We ran r2SCAN+rVV10 on CuAlOSe (space group P4/nmm) (at 0.5 GPa) and found that its relative volume change is -0.446 %. We ran GW (G₀W₀@HSE06) on PtGe2O4 (space group P2_1/c) and found that its calculated smallest direct gap is 2.468 eV and its median photon energy of the optical transitions is 7.815 eV. When TiMnCoSn (space group F-43m) is calculated with HISS, the atomic volume is 13.3 A^3/atom. We ran r2SCAN+rVV10 on GePbC2 (space group P3m1) (at 4 GPa) and found that its relative volume change is -3.845 %.